DFT results

Compound  Symmetry  Case  Method  Remark  top zone-centre optical mode [cm-1]
MoAu3  R-3m  on the lattice of MoPd3  MACE-MPA-0 (machine-learned potential)  without LO-TO splitting  240